formula, symmetry, case, method, remark, result
non-crystalline InGaZnO4 formed by cooling at 3 kelvin per picosecond, -, "O atom (bonded to 1 In, 1 Ga and 2 Zn; 3.10 Å from the defect) at an O vacancy holding one H (charge -1; as H on metal; the missing O was bonded to 2 In, 1 Ga and 1 Zn; nearest metals Zn at 1.7 Å, Ga at 1.7 Å, In at 2.0 Å, In at 2.3 Å and Zn at 3.2 Å)", r2SCAN, "such values missed their lab check; a learned potential made the glass; it may ionize in a larger cell; metals trap two of the electrons, and in HSE06 such forms are almost never as stable as charge +1", quadrupole coupling C_Q of ¹⁷O 3.08 MHz; field-gradient asymmetry η 0.13
"V_O with 2 N substituting for 2 adjacent O, near the amorphous Al2O3/amorphous InGaZnO4 interface", -, at a depth of 0.7 Å in amorphous InGaZnO4 from interface 2, r2SCAN, one site in one model; a metastable level in HSE06; the glass itself may hold the carrier; includes a wider rearrangement of the stack; an unsure charge correction; the same calculation in HSE06 missed its lab check, transition level above valence band of amorphous InGaZnO4 (+4/+3) 1.34 eV
"α-cristobalite SiO2(101) with 4.9 single silanols per nm², after adsorbing 0.6 HCl per nm²", -, 1.63 nm² cell, r2SCAN+rVV10, -, mean Bader charge before the modification (lifted surface O bonded to 1 H of the added atoms) -1.46 e; mean Bader charge after the modification (lifted surface O bonded to 1 H of the added atoms) -1.19 e
Ni2Si, Pnma, B on Si's site, PBEsol + defect scattering theory, not checked against measurements, residual resistivity in the dilute limit (averaged over directions) 5.42 μΩ cm per at.%
bare TiN (100) substrate, -, "surface Ti atom (bonded to 5 N, and to Cl of the adsorbate; 0.1 Å below the adsorbate-free surface's top heavy atom; one of 3 alike) beside the adsorbed product of the step HfCl4 → HfCl3* + Cl*, 0.86 nm⁻² coverage", PBEsol ΔSCF on r2SCAN+rVV10 geometries, "its lab check passed, but had no case like this; the program warned about the relaxation's electronic state; its calibration, in a metal, may not carry over; the product may have lower forms", "core-level Ti 2p3/2 binding energy (from the Fermi level, calibrated to one measured line) 454.75 eV"
amorphous sp²-BN, -, "reaction B-N + HF → B-F + H-N of one molecule with one B-N bond, one representative bond, d(B–N) = 1.44 Å, forming ∠B–N–B = 104° and 120°, attacked B bound to 3 N, leaving N to 3 B", r2SCAN+rVV10, this method missed its lab check on reaction energies; the glass is a bond-switching model; the molecule falls apart with no barrier, "free energy of reaction (each gas at 1 bar, 25 °C) -0.28 eV; free energy of reaction (each gas at 1 bar, 400 °C) 0.32 eV; free energy of reaction (each gas at 1 bar, 900 °C) 1.12 eV"
HF-induced cleavage of the Si–H bond in a Si(OSiH3)2(SiH3)-H cluster representing native silicon oxide in water, -, "extra explicit waters: 3, etchant: 1 M, mechanism: associative", PBE0-D3(BJ)/SMD//B3LYP-D4, this method missed its lab check, "Gibbs energy of the reactant complex relative to the separated reactants (25 °C) 31.2 kJ/mol; Gibbs energy of the first transition state relative to the separated reactants (Si-F forms and 2 H transfers, 25 °C) 52.6 kJ/mol; Gibbs energy of the intermediate relative to the separated reactants (adduct, 25 °C) 49.9 kJ/mol; Gibbs energy of the second transition state relative to the separated reactants (Si-H breaks and H transfer, 25 °C) 73.1 kJ/mol; Gibbs energy of the product complex relative to the separated reactants (25 °C) -55.0 kJ/mol"
NH3 adsorbed on Mo(321) with an C precoverage of 9.0 nm⁻², -, simulation cell of 1.11 nm² in the surface plane, r2SCAN+rVV10//rev-vdW-DF2, the same calculation in rev-vdW-DF2 missed its lab check on clean surfaces; the surface itself rearranges; the search may have missed a lower arrangement of the layer; may include a further rebuilding of the surface, adsorption energy (negative if bound) -1.43 eV; change in adsorption energy from the clean surface (positive if weaker) -0.13 eV
dissociative attachment of a free electron to an isolated VS molecule producing V and S⁻, -, -, PBE0-D3(BJ)//ωB97X-D3(BJ), not checked against measurements; a ground state's spin is unsure, thermochemical threshold energy at 0 K 2.64 eV
H2S adsorbed on bare Ni(100), -, "coverage 1.04 per nm², reacted: split into S (on Ni) and 2 × H (on Ni), 2 S-H bonds opened", RPBE, the same calculation in r2SCAN+rVV10 missed its lab check; other products may be lower, reactive adsorption energy from the gas (negative if exothermic) -2.97 eV
HfCp(NMe2)3 adsorbed on bare α-MoO3(010), -, "molecular adsorption, coverage 0.77 nm⁻²", r2SCAN+rVV10, "not checked against measurements; the gap nearly closes, so it's sensitive to the cell and method", adsorption energy (negative if bound) -1.43 eV
the gas-phase ion-pair formation e⁻ + VOF → VF⁺ + O⁻ + e⁻, -, -, CCSD(T)//ωB97X-D3(BJ), not checked against measurements; some of this molecule's thresholds have a large triples correction, thermochemical threshold energy at 0 K 12.65 eV
bare Co(0001), -, "surface Co atom (bonded to 2 H and 9 Co; 0.1 Å above the adsorbate-free surface's top heavy atom; one of 2 alike) beside reacted H2 (split into 2 × H (on Co)), coverage 1.19 per nm²", r2SCAN on r2SCAN+rVV10 geometries, other products may be lower, "Bader charge of Co (ground state) 0.14 e; Bader charge of Co (with the core hole, counting its charge) 0.01 e; local spin moment of Co (ground state) 1.76 μB; local spin moment of Co (with the core hole) 0.40 μB"
the reaction Zn(C2H5)2F* → Zn(C2H5)F* + C2H5* on W(110), -, -, rev-vdW-DF2, this method missed its lab check; an adsorbate has partly split, activation barrier from the adsorbed reactant 0.07 eV
α-PbO2-type TiO2 with 4 Ta for Ti and 1 Ti vacancy in 16 formula units, -, "most stable arrangement identified, C2 cell fully relaxed at 0 GPa", r2SCAN+rVV10, not checked against measurements; the α-PbO2-type cell's phonons weren't tested, mean bond length of Ti 1.936 Å; effective coordination number of Ti 5.4; mean bond length of Ta 1.962 Å; effective coordination number of Ta 5.5
gaseous Cu(PH3)⁻, -, "in loosely held pieces, anion of: (phosphine)copper", ωB97M-V//ωB97X-D3(BJ), -, ground-state spin multiplicity 1
vitreous Al3O3N, -, "reaction Al-N + H2O → Al-OH + H-N of one molecule with one Al-N bond, at one 1.89 Å bond picked as typical, with the attacked Al bonded to 2 O and 2 N, and the leaving N to 4 Al at angles of 95°, 105° and 127° to the bond, before the molecule comes", r2SCAN+rVV10, a learned potential made the glass, Bader charge of the attacked Al 2.44 e; Bader charge of the leaving N -2.39 e
gas-phase ligand-exchange reaction RuF5 + AlCl3 → RuClF4 + AlCl2F, -, -, collision theory for hard spheres 5 Å across, "not checked against measurements; no saddle was found, and the real rate may be far lower; the pair may be trapped as a complex", "log10 of an upper bound on the rate constant in cm³ molecule⁻¹ s⁻¹ (100 °C, high-pressure limit) -9.6; log10 of an upper bound on the rate constant in cm³ molecule⁻¹ s⁻¹ (200 °C, high-pressure limit) -9.6; log10 of an upper bound on the rate constant in cm³ molecule⁻¹ s⁻¹ (300 °C, high-pressure limit) -9.5; log10 of an upper bound on the rate constant in cm³ molecule⁻¹ s⁻¹ (400 °C, high-pressure limit) -9.5"
[Ga(C5HF6O2)(H2O)4]²⁺ dissolved in water, -, "octahedral, singlet, ligand bound by 2 carbonyl O; ligand, in any protonation state: hexafluoroacetylacetonate", B3LYP-D4/C-PCM with no outer waters, -, O-H bond length of the most positive H 0.975 Å; zero-point energy 441.2 kJ/mol; coordination number of Ga 6
"La- and Ta-codoped o-Hf0.5Zr0.5O2 (Pca2₁), La at 6.25% and Ta at 6.25% of the cation sublattice", -, "zero external stress, one Hf14Zr14La2Ta2O64 SQS supercell, one domain, index 1 for the long axis and 3 for the polar axis, pointing along P relative to fluorite", r2SCAN+rVV10, -, clamped-ion piezoelectric constant e33 0.64 C/m²; internal-strain part of the piezoelectric constant e33 -2.36 C/m²; clamped-ion elastic constant C33 430 GPa
NO on an initially clean (110) surface of NiAl, -, "molecular adsorption, coverage 1.08 nm⁻²", RPBE, -, shortest bond from adsorbate N to surface Ni 1.92 Å
B20 rhodium monosilicide, -, -, PBEsol, not checked against measurements, electron-phonon coupling constant λ 0.114; transport electron-phonon coupling constant λ_tr 0.115; logarithmic average phonon energy ω_log 23.9 meV
unsupported (110) slab of rutile GeO2 (space group P42/mnm) containing 4 cation layers, -, "2×1 cell, with 2 × (O replaced by 2 F) on each face per 36 Å² cell", one-shot HSE06 on r2SCAN+rVV10 orbitals and geometries, not checked against measurements; the k-mesh can miss a band edge, ionisation energy (mean of both faces) 10.68 eV; electron affinity (mean of both faces) 6.76 eV; computed band gap (counting any surface states) 3.92 eV
gas-phase conversion of ZrF4 to ZrClF3 via protonolysis by HCl with release of HF, -, -, PW6B95-D3(BJ)//ωB97X-D3(BJ), the same calculation in ωB97M-V missed its lab check on transition metals' reaction enthalpies, reaction enthalpy at 298 K 22.0 kJ/mol